DFT results

1. amorphous gallium zinc oxide with an atomic Ga:Zn ratio of 5:1, Ga atom (bonded to 5 O at 1.88 to 2.04 Å), quenched sample no. 7, free of defects: r2SCAN with semicore states (remark: such values missed their lab check; a learned potential made the glass; the sign means little, as η is near 1) nuclear quadrupole coupling constant C_Q of ⁷¹Ga 31.8 MHz
2. β-Ga2O3 (C2/m), Se on O's site, charge +3, spin 1/2, on the O site with 3 Ga at a mean 1.91 Å, about C1 symmetry, nucleus: O with 3 Ga at 1.87 to 2.00 Å, 2.57 Å from the atom with the most spin: PBEsol on HSE06 geometries (remark: this charge is never the stable one) isotropic part of the ¹⁷O hyperfine tensor -36.4 MHz, uniaxial hyperfine constant b of the oxygen-17 nucleus (A∥ = a + 2b) -24.0 MHz, ¹⁷O quadrupole coupling constant 3.29 MHz, Voronoi atomic spin population ρ 0.155 electrons
3. interstitial H near the interface of SiO2 on Ge(001), 2.4 Å into the amorphous SiO2 from interface 2, bonded to 1 O at charge +1, bonded to 1 H at charge -1: HISS (remark: one site in one model; a metastable level in HSE06; the defect moves or rebonds away from this site; the same calculation in HSE06 missed its lab check) Fermi energy relative to the Ge VBM at which charge states 0 and -1 are equally stable 0.12 eV
4. Ru substituting for Ni at the NiAl(110)/Ta-terminated WC-type TaN(0001) coincidence interface, one solute per 1.51 nm² of interface, lattice-matched at 13:20 surface cells with a 16.1° twist, mismatch strain of 1.5% and -0.6% taken up by TaN: r2SCAN (remark: not checked against measurements; an idealized interface, with no sites tried inside the TaN; the host has moments that may be an artifact; the conductor would break within itself first) free surface segregation energy, bulk NiAl substitutional site → NiAl fracture surface (negative when surface-bound) 0.03 eV
5. SiO$_{2}$-on-Si$_{3}$N$_{4}$ structure, Si atom (bonded to 3 O at 1.63 to 1.65 Å and 1 Si at 2.43 Å; 1.4 Å from the defect's centre; 4.5 Å into the amorphous SiO2 from the interface) at an O vacancy (charge 0; 5.2 Å into the amorphous SiO2 from the interface) in a stack: PBEsol ΔSCF on HSE06 geometries (remark: atoms' shifts narrowly missed their lab check; one small model of the interface; the frozen core made Si's shifts 12% too large in test molecules) E$_{B}$(Si 2p, with defect) − E$_{B}$(Si 2p, same atom without defect) -0.57 eV, Si 2p core-level shift in the initial-state approximation, with respect to the same atom in the absence of the defect -0.12 eV, ΔE$_{B}$^final(Si 2p), screening term only, vs. the same atom without the defect -0.45 eV
6. SiC (P63mc), recoiling Si atom, 4H polytype, on one of the polytype's inequivalent sites, bonded to 4 C, 192-atom cell at 0 K, kicked about 3° off [000-1], 68° from pointing at a bonded neighbour, on a line that passes 0.2 Å from the C atom 3.1 Å ahead, one trajectory after a recoil of 42.8 eV: r2SCAN molecular dynamics E$_{kin}$ of the PKA at 37.72 fs 3.62 eV, E$_{kin}$ of the PKA at 54.44 fs 3.02 eV, E$_{kin}$ of the PKA at 81.97 fs 1.42 eV, E$_{kin}$ of the PKA at 122.39 fs 0.05 eV, E$_{kin}$ of the PKA at 185.06 fs 0.11 eV, E$_{kin}$ of the PKA at 275.85 fs 0.01 eV
7. amorphous gallium zinc oxide with an atomic Ga:Zn ratio of 2:1, Zn atom (bonded to 4 O; 2.52 Å from the defect) at interstitial H (charge -1; as a hydroxyl; nearest metals Ga at 2.3 Å, Zn at 2.5 Å, Ga at 2.7 Å, Zn at 2.8 Å and Ga at 2.9 Å): r2SCAN (remark: such values missed their lab check; a learned potential made the glass; metals trap two of the electrons; the sign means little, as η is near 1) ⁶⁷Zn quadrupolar coupling constant C_Q -22.4 MHz, η$_{Q}$ 0.97
8. wurtzite AlN, Os$_{\mathrm{Al}}$, charge -1, spin 1, about C3v symmetry, nucleus: Os with 4 N at 2.11 to 2.17 Å, part of the defect and with the most spin: HSE06 (remark: transition-metal guests' couplings missed their lab check; much of the isotropic part may be the PAW potential's error; the PAW potential made test molecules' isotropic parts too large; the orbital term is left out, and may be large; the isotropic part lacks core polarization; in a test radical the isotropic part was over 25% off the all-electron value) ¹⁸⁹Os A-tensor principal component of least magnitude -104 MHz, principal Os-189 HFCC of intermediate magnitude -104 MHz, largest-magnitude principal value of the ¹⁸⁹Os hyperfine tensor -343 MHz